Compound  Space group  Case  Theory  Position of the highest occupied 4f level (r2SCAN+U) [eV]  Lowest-lying empty 4f level position calculated with r2SCAN + Hubbard U [eV]
Pr2Sn2O7  Fd-3m  U: 5, valence: 3  r2SCAN+U, with Pr³⁺ and U = 5 eV  -1.0  4.7